Simulation summary

With r2SCAN + spin-orbit coupling, we obtain for electrons in the conduction band of rhombohedral Ag₃S₈Sc₃Ti (No. 166) (remark: The undoped crystal's own electrons and holes change the coefficient by 10 μV/K or more up to 10¹⁸ per cm³ at 600 K and up to 10¹⁹ at 900 K, and the second set's often at heavier doping and lower temperature too. Those values, of which some even have their sign reversed, hang on the gap, and on giving electrons and holes the same relaxation time. r2SCAN usually makes a gap too narrow. HSE06 gives these bands a gap of 1.61 eV) a peak τ-scaled power factor σS²/τ at 300 K of 27 ×10¹⁰ W/(m K² s), a peak τ-scaled power factor σS²/τ at 600 K of 37 ×10¹⁰ W/(m K² s) and a peak τ-scaled power factor σS²/τ at 900 K of 36 ×10¹⁰ W/(m K² s). With r2SCAN + spin-orbit coupling, we obtain for electrons in the conduction band of trigonal CaCd₂P₂ (No. 164) a peak τ-scaled power factor σS²/τ at 300 K under the constraint abs(S) ≥ 100 μV K⁻¹ of 10 ×10¹⁰ W/(m K² s) and a peak τ-scaled power factor σS²/τ at 600 K under the constraint abs(S) ≥ 100 μV K⁻¹ of 54 ×10¹⁰ W/(m K² s). With r2SCAN + spin-orbit coupling, we obtain for electrons in the conduction band of orthorhombic AsCeFO₄ (No. 62) (remark: The undoped crystal's own electrons and holes change the coefficient by 10 μV/K or more up to 10¹⁸ per cm³ at 900 K, and the second set's often at heavier doping and lower temperature too. Those values hang on the gap, and on giving electrons and holes the same relaxation time. r2SCAN usually makes a gap too narrow. HSE06 gives these bands a gap of 3.17 eV; The electrons are so heavy that they may hop rather than move in bands, which the calculation assumes) a peak τ-scaled power factor σS²/τ at 300 K of 1.3 ×10¹⁰ W/(m K² s), a peak τ-scaled power factor σS²/τ at 600 K of 1.4 ×10¹⁰ W/(m K² s) and a peak τ-scaled power factor σS²/τ at 900 K of 1.3 ×10¹⁰ W/(m K² s). With r2SCAN + spin-orbit coupling, we obtain for electrons in the conduction band of monoclinic AgAsS₃Zn (No. 9) a peak τ-scaled power factor σS²/τ at 300 K under the constraint abs(S) ≥ 100 μV K⁻¹ of 18 ×10¹⁰ W/(m K² s).